1. BaFe2(P2O7)F2 (Pmmn): r2SCAN+U (remark: without LO-TO splitting) highest zone-center phonon frequency 1142 cm-1
2. Tb₃NS₃ (Pnma): r²SCAN (remark: without LO-TO splitting) highest zone-center phonon frequency 615 cm-1
3. NiCu₇ (Fm3̄m): r²SCAN (remark: without LO-TO splitting) highest zone-center phonon frequency 268 cm-1
4. Ca₃YTi₄O₁₂ (Pm): r2SCAN+U (remark: without LO-TO splitting) highest zone-center phonon frequency 697 cm-1
5. CdAl₄Sb₄S (R3m): r2SCAN+rVV10 (remark: without LO-TO splitting) highest zone-center phonon frequency 441 cm-1
6. BaSbO(BO₃) (Pnma): r²SCAN (remark: without LO-TO splitting) highest zone-center phonon frequency 1298 cm-1
7. YAgCr₂O₈ (I4̄m2): r²SCAN (remark: without LO-TO splitting) highest zone-center phonon frequency 936 cm-1
8. Sr₄FeSbO₈ (Cmmm): r2SCAN+U (remark: has imaginary modes; without LO-TO splitting) highest zone-center phonon frequency 777 cm-1